{"compound": "aqueous-phase scission of the molybdenum–oxygen bond in MoO₂(OH)-OMoO₂OH (a molecular model for MoO₃) by HBr", "system": "microsolvated by 3 additional H2O, c(preassociated etchant) = 1 mol/L, entering ligand first adds to the metal center", "method": "LC-ωPBE-D3(BJ)/SMD//B3LYP-D4", "remark": "this method missed its lab check; includes the metal's uptake of water; the metal may hold too few waters; forms with a further bridge, which can be much lower, were left out", "ΔGRC relative to isolated reactants (T = 25 °C) [kJ mol⁻¹]": 3.7, "Gibbs free energy of the first transition state (Mo-Br bond formation) relative to the separated reactants at 25 °C [kJ mol⁻¹]": 24.2, "relative free energy of the pre-cleavage intermediate carrying a new non-aqua ligand on the metal (25 °C, sum of isolated reactants set to zero) [kJ mol⁻¹]": 19.6, "product-complex free energy at 25 °C, referenced to the free reactants [kJ mol⁻¹]": 34.2}
{"compound": "oxidation of the Ge–Si bond in the SiGe cluster model Ge(OH)₃-SiH₃ by HO₂⁻ in water", "system": "3 extra explicit H2O, [etchant] = 1 M, multistep oxidation pathway", "method": "PBE0-D3(BJ)/SMD//B3LYP-D4", "remark": "this method missed its lab check", "ΔGRC relative to isolated reactants (T = 25 °C) [kJ mol⁻¹]": -5.8, "Gibbs free energy of the first transition state (Si-O bond formation) relative to the separated reactants at 25 °C [kJ mol⁻¹]": 16.2, "free energy ΔG of the first reaction intermediate (scissile bond intact) relative to the separate reactants at 25 °C [kJ mol⁻¹]": 1.9, "G(TS2) − G(separated reactants) for the Ge–Si bond-breaking step at 25 °C [kJ mol⁻¹]": 11.7, "free-energy change at 25 °C from the separated reactants to the second intermediate (in which the bond is broken and the site left vacant) [kJ mol⁻¹]": -40.6, "ΔG(TS3) vs. separated reactants (Si–O formation, H transfer, 25 °C) [kJ mol⁻¹]": -6.7}
{"compound": "the aqueous cleavage of the Si-O bond of Si(OH)2F-OSiH3 (a cluster model of SiO2) by HF with HCl", "system": "3 further explicit waters, etchant at 1 mol/L, its parts already together, associative path", "method": "LC-ωPBE-D3(BJ)/SMD//B3LYP-D4", "remark": "this method missed its lab check", "ΔGRC relative to isolated reactants (T = 25 °C) [kJ mol⁻¹]": 16.1, "ΔG at 25 °C from the separated reactants to the first transition state (Si–F bond formation with hydrogen transfer) [kJ mol⁻¹]": 50.6, "ΔG of the first intermediate (adduct) vs. separated reactants at 25 °C [kJ mol⁻¹]": 28.5, "TS2 free energy referenced to the free reactants (H-transfer step, T = 25 °C) [kJ mol⁻¹]": 34.7, "Gibbs free energy of the second intermediate (adduct) relative to the separated reactants at 25 °C [kJ mol⁻¹]": 36.5, "product-complex free energy at 25 °C, referenced to the free reactants [kJ mol⁻¹]": 11.5}
{"compound": "the aqueous cleavage of the Sn-O bond of Sn(OH)2F-OSn(OH)3 (a cluster model of SnO2) by acid hydrolysis with H3O⁺", "system": "3 further explicit waters, etchant at 1 mol/L, hydrolysis", "method": "ωB97M-V/C-PCM//B3LYP-D4", "remark": "this method missed its lab check; includes the metal's uptake of water; the metal may hold too few waters; forms with a further bridge, which can be much lower, were left out", "ΔGRC relative to isolated reactants (T = 25 °C) [kJ mol⁻¹]": -91.9, "activation free energy ΔG‡ for breaking the Sn-O bond at 25 °C (referenced to infinitely separated reactants) [kJ mol⁻¹]": -42.6, "product-complex free energy at 25 °C, referenced to the free reactants [kJ mol⁻¹]": -79.2}
{"compound": "nucleophilic cleavage by F⁻ of the Si–N bond in the Si(NHSiH₃)(NH₂)₂-NH₂ cluster model of Si3N4 in aqueous media", "system": "3 additional explicit water molecules, 1 M etchant, associative mechanism", "method": "LC-ωPBE-D3(BJ)/SMD//B3LYP-D4", "remark": "this method missed its lab check", "ΔGRC relative to isolated reactants (T = 25 °C) [kJ mol⁻¹]": 27.7, "Gibbs free energy of the first transition state (Si-F bond formation) relative to the separated reactants at 25 °C [kJ mol⁻¹]": 75.7, "ΔG of the first intermediate (adduct) vs. separated reactants at 25 °C [kJ mol⁻¹]": 48.6, "TS2 free energy referenced to the free reactants (H-transfer step, T = 25 °C) [kJ mol⁻¹]": 50.9, "Gibbs free energy of the second intermediate (adduct) relative to the separated reactants at 25 °C [kJ mol⁻¹]": 40.7, "free energy at 25 °C of the third activated complex (cleavage of the Si-N bond) with the separated reactants taken as zero [kJ mol⁻¹]": 65.4}
{"compound": "aqueous cleavage of the Si-O bond of Si(CH3)3-OSiH3 (a cluster model of a low-k organosilicate) by NH2OH (by its O)", "system": "3 additional explicit water molecules, 1 M etchant, associative mechanism", "method": "ωB97M-V/SMD//B3LYP-D4", "remark": "this method missed its lab check", "ΔGRC relative to isolated reactants (T = 25 °C) [kJ mol⁻¹]": 29.4, "Gibbs free energy of the first transition state (Si-O bond formation) relative to the separated reactants at 25 °C [kJ mol⁻¹]": 88.8, "ΔG(INT) vs. separated reactants (adduct, 25 °C) [kJ mol⁻¹]": 83.2, "G(TS2) − G(separated reactants) for the Si–O bond-breaking step at 25 °C [kJ mol⁻¹]": 109.8, "product-complex free energy at 25 °C, referenced to the free reactants [kJ mol⁻¹]": 46.0}
{"compound": "aqueous cleavage of the In-O bond of In(OH)2(H2O)-OZn(OH)(H2O)2 (a cluster model of an oxide of In, Ga, Zn or Sn, such as IGZO or ITO) by acid hydrolysis with H3O⁺", "system": "hydrolytic pathway, 1 M etchant, 3 added explicit waters", "method": "ωB97M-V/SMD//B3LYP-D4", "remark": "this method missed its lab check; includes the metal's uptake of water; the metal may hold too few waters; forms with a further bridge, which can be much lower, were left out", "ΔGRC relative to isolated reactants (T = 25 °C) [kJ mol⁻¹]": -46.4, "activation free energy ΔG‡ for breaking the In-O bond at 25 °C (referenced to infinitely separated reactants) [kJ mol⁻¹]": 2.2, "product-complex free energy at 25 °C, referenced to the free reactants [kJ mol⁻¹]": -19.2}
{"compound": "cleavage of the Si–O bond in Si(OH)₃-OH by aqueous HCl", "system": "with 3 extra water molecules treated explicitly, 1 mol L⁻¹ preassembled etchant, via an associative pathway", "method": "ωB97M-V/SMD//B3LYP-D4", "remark": "this method missed its lab check", "ΔGRC relative to isolated reactants (T = 25 °C) [kJ mol⁻¹]": 12.8, "first transition-state Gibbs energy referenced to infinitely separated reactants (silicon–chlorine bond formation and 2 hydrogen transfers, 25 °C) [kJ mol⁻¹]": 53.6, "ΔG(INT) vs. separated reactants (adduct, 25 °C) [kJ mol⁻¹]": 52.2, "G(TS2) − G(separated reactants) for the Si–O bond-breaking step at 25 °C [kJ mol⁻¹]": 71.7, "product-complex free energy at 25 °C, referenced to the free reactants [kJ mol⁻¹]": 39.8}
{"compound": "the aqueous cleavage of the Si-H bond of Si(OSiH3)3-H (a cluster model of silicon's native oxide) by water", "system": "3 further explicit waters, in pure water, associative path", "method": "r2SCAN-D4/SMD//B3LYP-D4", "remark": "this method missed its lab check", "ΔGRC relative to isolated reactants (T = 25 °C) [kJ mol⁻¹]": 24.5, "first transition-state Gibbs energy referenced to infinitely separated reactants (silicon–oxygen bond formation and 2 hydrogen transfers, 25 °C) [kJ mol⁻¹]": 74.1, "ΔG(INT) vs. separated reactants (adduct, 25 °C) [kJ mol⁻¹]": 68.8, "Gibbs free energy ΔG at 25 °C of the second transition state, in which the Si–H bond breaks and hydrogen is transferred, referenced to infinitely separated reactants [kJ mol⁻¹]": 87.3, "product-complex free energy at 25 °C, referenced to the free reactants [kJ mol⁻¹]": -72.6}
{"compound": "Si–Ge bond cleavage in SiH₂(OH)-Ge(GeH₃)₃ (a cluster model of SiGe) by F⁻ in aqueous solution", "system": "3 additional explicit water molecules, 1 M etchant, associative mechanism", "method": "r2SCAN-D4/SMD//B3LYP-D4", "remark": "this method missed its lab check", "ΔGRC relative to isolated reactants (T = 25 °C) [kJ mol⁻¹]": 18.4, "Gibbs free energy of the first transition state (Si-F bond formation) relative to the separated reactants at 25 °C [kJ mol⁻¹]": 45.1, "ΔG of the first intermediate (adduct) vs. separated reactants at 25 °C [kJ mol⁻¹]": 20.3, "G(TS2) − G(separated reactants) for the Si–Ge bond-breaking step at 25 °C [kJ mol⁻¹]": 19.6, "Gibbs free energy of the second intermediate (bond cleaved, new group on the central atom) relative to the separated reactants at 25 °C [kJ mol⁻¹]": 2.6, "Gibbs energy ΔG of transition state 3 (hydrogen transfer step) with respect to infinitely separated reactants at 25 °C [kJ mol⁻¹]": 7.6}
{"compound": "aqueous-phase scission of the silicon–oxygen bond in Si(OH)₃-OSi(OH)₃ (a molecular model for SiO₂) by H₂SO₄", "system": "with 3 extra water molecules treated explicitly, 1 mol L⁻¹ preassembled etchant, via an associative pathway", "method": "r2SCAN-D4/SMD//B3LYP-D4", "remark": "this method missed its lab check", "ΔGRC relative to isolated reactants (T = 25 °C) [kJ mol⁻¹]": 3.0, "ΔG at 25 °C from the separated reactants to the first transition state (Si–O bond formation with hydrogen transfer) [kJ mol⁻¹]": 53.8, "ΔG of the first intermediate (adduct) vs. separated reactants at 25 °C [kJ mol⁻¹]": 48.5, "TS2 free energy referenced to the free reactants (H-transfer step, T = 25 °C) [kJ mol⁻¹]": 55.0, "Gibbs free energy of the second intermediate (adduct) relative to the separated reactants at 25 °C [kJ mol⁻¹]": 53.9, "product-complex free energy at 25 °C, referenced to the free reactants [kJ mol⁻¹]": 25.0}
{"compound": "aqueous cleavage of the P-O bond of [PH(O)2-OCH2CH3]⁻ by acid hydrolysis with H3O⁺", "system": "3 additional explicit water molecules, 1 M etchant, direct pathway without adduct formation", "method": "ωB97M-V/SMD//B3LYP-D4", "remark": "this method missed its lab check", "ΔGRC relative to isolated reactants (T = 25 °C) [kJ mol⁻¹]": 1.3, "Gibbs energy of activation Δ‡G at 25 °C referenced to the separated reactants (P–O bond making and breaking, 2 hydrogen transfers) [kJ mol⁻¹]": 103.2, "product-complex free energy at 25 °C, referenced to the free reactants [kJ mol⁻¹]": -12.2}